Simulation summary

Q: What does DFT-HSE06 give for KNaCa2Cl2Br4 (space group Amm2)?
A: The mean electron effective mass is 0.37 m_e.

Q: What does DFT (LDA) give for LiGaS₂ (space group I4̄2d, tetragonal)?
A: The mean electron effective mass is 0.33 m_e.

Q: What does DFT-r2SCAN give for LuRhH₆ (space group R3̄m, rhombohedral)?
A: The mean electron effective mass is 0.50 m_e.

Q: What does DFT-HSE06 give for ZnCdSn₂P₃Sb (space group P1, triclinic)?
A: The mean electron effective mass is 0.07 m_e.

Q: What does DFT-r2SCAN give for Mg₂GeO₄ (space group Imma, orthorhombic)?
A: The mean electron effective mass is 0.34 m_e.

Q: What does DFT-r2SCAN give for ZnSiN2 (space group R3m)?
A: The mean electron effective mass is 0.25 m_e.

Task: estimate the DFT (LDA) result for Ca₂Mg₂AsS₂Cl (space group Imm2, orthorhombic).
Answer: mean electron effective mass 0.23 m_e

Q: What does DFT-PBEsol give for AlGa3SnAs2Se (space group Cm)?
A: The mean electron effective mass is 0.04 m_e.

Task: estimate the vdW-DF3-opt1 result for Ir₄Se₃SF₄ (space group R3m, rhombohedral).
Answer: mean electron effective mass 1.12 m_e

Q: What does DFT (LDA) give for NaZnCdAlSe₃S (space group P1, triclinic)?
A: The mean electron effective mass is 0.15 m_e.

Q: What does mTASK give for Rb₄SeTe (space group P4/mmm, tetragonal)?
A: The mean electron effective mass is 0.42 m_e.

Task: estimate the DFT-r2SCAN result for Li₃AgSr₄As₄ (space group I4̄2m, tetragonal) (remark: doubtful).
Answer: mean electron effective mass 0.32 m_e

Q: What does DFT-PBEsol give for Sc₂S₂Te (space group Immm, orthorhombic)?
A: The mean electron effective mass is 0.50 m_e.

Q: What does DFT-r2SCAN give for BeZn₃S₄ (space group Amm2, orthorhombic)?
A: The mean electron effective mass is 0.24 m_e.

Task: estimate the HISS result for Ca₂Nb₂O₇ (space group Cmc2₁, orthorhombic).
Answer: mean electron effective mass 1.05 m_e

Q: What does M11-L give for RbLiCdS2 (space group I-4m2)?
A: The mean electron effective mass is 0.28 m_e.

Task: estimate the DFT-PBEsol result for BaIn₂O₄ (space group Fd3̄m, cubic).
Answer: mean electron effective mass 0.30 m_e

Q: What does mBJ give for LiHgSeI (space group R3m)?
A: The mean electron effective mass is 0.11 m_e.

Task: estimate the TPSS result for Hf₂SnS₃Se₃ (space group R3, rhombohedral).
Answer: mean electron effective mass 0.54 m_e

Task: estimate the vdW-DF3-opt1 result for Ba2SrPbTe4 (space group P2/m) (remark: doubtful).
Answer: mean electron effective mass 0.39 m_e

Q: What does DFT-PBEsol give for Ag₃Tl₂BiO₆ (space group C2/m, monoclinic)?
A: The mean electron effective mass is 1.01 m_e.

Task: estimate the DFT-r2SCAN result for Pb₆SnSe₇ (space group I4/mmm, tetragonal).
Answer: mean electron effective mass 0.14 m_e

Task: estimate the DFT-HSE06 result for Ba₃GeO (space group Imma, orthorhombic).
Answer: mean electron effective mass 0.17 m_e

Task: estimate the DFT-PBEsol result for In4GaAl3P8 (space group I-4m2).
Answer: mean electron effective mass 0.16 m_e